DFT results

compound & case & functional & remark & result \\
\hline
In$_{2}$O$_{3}$ (amorphous) & O atom (bonded to 3 In; 3.71 Å from the defect) at interstitial H (charge -1; as a hydroxyl; nearest metals In at 2.6 Å, In at 2.7 Å, In at 3.0 Å, In at 3.2 Å and In at 3.2 Å) & r²SCAN & not checked against measurements; a learned potential made the glass; it may ionize in a larger cell; metals trap two of the electrons, and in HSE06 such forms are almost never as stable as charge +1; includes a lasting rearrangement of the glass; without the cell's charged background, about 0.2 eV higher per unit of positive charge; with the core hole its sign may differ & initial-state ΔBE(O 1s) vs. the O mean in the defect-free film -0.30 eV; O 1s BE shift (initial state only, same atom, defective minus pristine) 0.18 eV \\
random fcc Cu$_{0.75}$Pd$_{0.25}$ solid solution & - & r²SCAN & - & lattice parameter (a) 3.674 Å; ⟨r_Cu-Cu⟩, mean bond length 2.580 Å; average Cu-Pd bond length 2.612 Å; ⟨r_Pd-Pd⟩, mean bond length 2.697 Å \\
InGaZnO$_{4}$ (amorphous) & In atom (bonded to 6 O at 2.13 to 2.40 Å), melt-quench model no. 8, without defects & r²SCAN & such values missed their lab check, which had only other elements; a learned potential made the glass & ¹¹⁵In quadrupolar coupling constant C_Q 206 MHz; EFG asymmetry parameter η 0.78 \\
CH3NHCHCH2 adsorbed on Co/Si-terminated CoSi(100) & - & r2SCAN+rVV10//rev-vdW-DF2 & the same calculation in rev-vdW-DF2 missed its lab check on binding energies; the slab's lower magnetic state isn't used & Gibbs adsorption energy within the harmonic approximation at 200 °C and 10 Pa -0.58 eV; Gibbs adsorption energy within the harmonic approximation at 300 °C and 10 Pa -0.29 eV; Gibbs adsorption energy within the harmonic approximation at 400 °C and 10 Pa -0.01 eV \\
sinoite (disilicon dinitride oxide) & copper atom occupying a silicon lattice site, spin-2 center in the +1 charge state, symmetry close to C1 & PBEsol on HSE06 geometries & - & N↑ − N↓ summed over all Cu atoms 0.89 electrons; N↑ − N↓ summed over all N atoms 2.54 electrons; N↑ − N↓ summed over all O atoms 0.49 electrons; N↑ − N↓ summed over all Si atoms 0.07 electrons \\
gaseous OsF4 & name: osmium tetrafluoride & ωB97M-V without VV10//ωB97X-D3(BJ) & a ground state's spin is unsure & total dipole moment 0.00 D \\
CH$_{3}$C(CH$_{2}$)N adsorbed on the Mo(111) surface & - & r2SCAN+rVV10//rev-vdW-DF2 & the same calculation in rev-vdW-DF2 missed its lab check & formation energy relative to CH$_{4}$(g), NH$_{3}$(g) and H$_{2}$(g) 1.49 eV \\
gaseous LuOCl⁻ & doublet, anion of: chlorooxolutetium & ωB97X-D3(BJ) & - & Lu-O internuclear distance 1.830 Å; Lu-Cl internuclear distance 2.535 Å; θ(Cl–Lu–O) 119 ° \\